formula; symmetry; case; functional; remark; magnetic moment [μB/atom]; measured
B2 iron rhodium; Pm-3m; -; GGA-PBEsol; -; 2.11; "saturation moment per atom = 1.85 μB (CsCl-type, polycrystal, 52.0 at.% Rh; high-temperature ferromagnetic phase, extrapolated to 0 K, magnetization)"
Co9Fe2Pt; P4/mmm; -; GGA-PBEsol; -; 1.61; -
CuMg2O4Zn; R3m; -; GGA-PBE; -; 0.12; -
CrBr3 (chromium(III) bromide); R-3; -; r²SCAN; -; 0.75; saturation moment per atom = 0.75 μB (BiI3 type, saturation magnetization, easy axis c)
GeSn3V4; P2/m; -; GGA-PBEsol; doubtful; 0.02; -
Ni5Pd3; I4/mmm; -; LDA; -; 0.56; -
L12 MnPd3; Pm-3m; -; PW91; -; 1.14; -
CrNi3Tl2Se4; P-4m2; -0.5% uniaxial strain along [001]; GGA-PBE; -; 0.23; -
Co2CuHf; P3m1; -; PW91; -; 0.83; -
Cl6FeTi; R3; -; optB88-vdW; -; 0.50; -
La2NiO4; Fmmm; +1.2% isotropic strain within the (110) plane; GGA-PBEsol; -; 0.00; -
Cs3F9Fe2; P6_3/mmc; -; r²SCAN; -; 0.71; -